First-principles data

crystal & space group & case & method & remark & result \\
\hline
Ga2AlPSb2 & Cm & Ge substituting for Sb, 1 in 10 & hybrid DFT (HSE06) & doubtful: it includes the strain energy of another functional's geometry & substitution energy E_sub 1.0 eV \\
TiPd12Sn3 & #123 & neutral Pd antisite on the Sn site (site 2 of 2), relative to the pure elements, supercell of 32 atoms & DFT (r2SCAN) & - & ΔEf 1.8 eV \\
Fe4Pt4Ni5 & P-1 & Ga substituting for Ni (next to 4 Fe and 8 Ni), 1 in 10 & PET-OMat-S (machine-learned potential) & - & substitution energy E_sub -0.4 eV \\
Ga5Al3As8 & R3m & Be substituting for Al (site 2 of 3), 1 in 9 & hybrid DFT (HSE06) & doubtful: it includes the strain energy of another functional's geometry & substitution energy E_sub 1.5 eV \\
LaNbO4 & #36 & (010) surface plane, film 14.6 angstroms in thickness & SCAN+rVV10 & - & ionisation energy 6.5 eV \\
CaAl2O4 & #11 & Sc atom occupying a Ca lattice site, sublattice concentration 1/4 & DFT (LDA) & - & net magnetic moment of the simulation cell (spin only) 1 Bohr magnetons; largest atomic spin magnetic moment 0.790 Bohr magnetons \\
ZnGeS3 & #148 & - & PBE0-1/3 & - & calculated E_gap 3.2 eV \\
SrMg2Zn2O5 & #12 & - & revTPSS & doubtful: it includes the strain energy of another functional's geometry & ΔH_mix relative to SrMg4O5 (C2/m) and SrZn4O5 (C2/m) -20.13 meV/atom \\
PtSe4 & #14 & atomically thin sheet, 1 monolayer & r²SCAN+D3(BJ)+SOC & doubtful: it includes the strain energy of another functional's geometry & ΔHf -0.1 eV atom⁻¹ \\
Ag3Zn3In & #176 & (0001) surface plane, film 4.6 angstroms in thickness & DFT (r2SCAN) & doubtful & DOS near EF (about ±0.2 eV) 0.512 states/eV per atom \\
WRu5Si4 & #123 & - & r²SCAN+SOC & doubtful & DOS near EF (about ±0.4 eV) 0.246 states/eV per atom \\
Cu3AlS4 & I-42m & P substituting for S, 1 in 16 & PBEsol+DMFT & - & largest persistent d-electron local moment in the paramagnet 0.036 Bohr magnetons; instantaneous d-shell moment (maximum over sites) 0.524 Bohr magnetons \\
ordered InTe0.25Se0.5S0.25 & #6 & Pb atom occupying an In lattice site (site 4 of 8), sublattice concentration 1/16 & r²SCAN+rVV10 & - & substitution energy E_sub 1.4 eV \\
Sr2Pd3ZnSi4 & #21 & Cu atom occupying a Pd lattice site (4-fold site), sublattice concentration 1/9 & BEEF-vdW & - & DOS near EF (about ±0.4 eV) 0.403 states/eV per atom \\
Zr2PdGe2 & #127 & (100) surface plane, film 6.6 angstroms in thickness & DFT (PBEsol) & - & E_vac − EF 3.6 eV \\
MoCoNi2 & Cmcm & (001) surface, 4.1 Å film & DFT (PBEsol) & - & DOS near EF (about ±0.2 eV) 0.738 states/eV per atom \\